{"compound": "trigonal tantalum tungsten titanium carbide (TaWTi₂C₄)", "space_group": "P3m1, no. 156", "method": "HSE06", "remark": "doubtful: it includes the strain energy of another functional's geometry", "formation enthalpy [eV atom⁻¹]": -0.24}
{"compound": "Hg3ZnS3Te", "space_group": "R3m", "method": "optPBE-vdW", "formation enthalpy [eV atom⁻¹]": -0.27}